crystal; space group; system; method; remark; surface energy [J/m2]; expt.
Zr3Zn3O; Fd-3m; (110) surface; r²SCAN; -; 1.68; -
As3Se4(0001) surface; #166; -; r2SCAN+rVV10; -; 0.17; -
Ga4GeSb2Te(110) surface; #82; -; r²SCAN; -; 0.62; -
NiOs(100) surface; #123; no spin; r²SCAN; -; 2.70; -
Pt3Sb(112) surface; #139; -; r²SCAN; -; 1.13; -
Y2InGaGe(021) surface; #26; -; r²SCAN; -; 1.13; -
TiNb2C(100) surface; #65; -; r2SCAN+rVV10; -; 2.52; -
monoclinic Y2O3(20-1) surface; #12; -; r²SCAN; -; 0.91; Y2O3 (monoclinic, C2/m): mean surface energy 2.78 J/m² (surface enthalpy)
Cr2O(PO4); C2/c; (021) surface; r2SCAN+U+rVV10; may be polar; 1.44; -
Na7Sr8Mn8CoH48(1-10) surface; #1; -; r²SCAN; may be polar; 0.39; -
Ca2Pd3Ge(10-11) surface; #166; -; r²SCAN; -; 1.09; -
Sc3Hf5N8(01-12) surface; #166; -; r²SCAN; -; 1.60; -
TmN(100) surface; #225; -; r²SCAN; -; 1.27; -
WPd7(116) surface; #139; -; GGA-PBEsol; -; 1.93; -
Ni8Si2P(11-1) surface; #12; no spin; r²SCAN; -; 2.10; -
Sr24Hf5TiO36(10-11) surface; #147; -; r²SCAN; -; 1.08; -
Sc(110) surface; #225; -; r²SCAN; -; 1.37; -
MnCo5Al4(110) surface; #123; -; r²SCAN; -; 2.30; -
ScZr2Sb(102) surface; #131; -; r2SCAN+rVV10; -; 1.48; -
ZnIn2GeN4(110) surface; #121; -; r²SCAN; -; 1.66; -
Ti2GeSi3(101) surface; #20; -; r²SCAN; -; 1.75; -
Rb4AuO4(312) surface; #87; -; r²SCAN; -; 0.37; -
Ti2Ga2Al(210) surface; #83; -; r2SCAN+rVV10; -; 1.92; -
ThAuAl2; Cmcm; (001) surface; r²SCAN; -; 1.53; -
ScRhSi2; Pnma; (112) surface; r²SCAN; -; 1.81; -
Pb2WO5(11-1) surface; #12; -; r2SCAN+rVV10; -; 0.43; -
Y2PtGe(012) surface; #11; -; r²SCAN; -; 1.10; -
Fe3Al3Sn2(01-1) surface; #2; -; r²SCAN; -; 0.97; -
Lu3Rh2Cd(001) surface; #123; -; r2SCAN+rVV10; -; 1.34; -
HfVIr(112) surface; #63; -; r²SCAN; -; 2.73; -
Hg4SeS3; Pmn21; (100) surface; r2SCAN+rVV10; -; 0.28; -
chalcopyrite NaPN2(110) surface; #122; -; r²SCAN; -; 1.55; -